First-principles data

Crystal	Space group	Method	Remark	Hole effective mass m_h* harmonically averaged over directions [m0]
Sr2ThLi2S5	C2/m	r²SCAN+D4	doubtful	0.735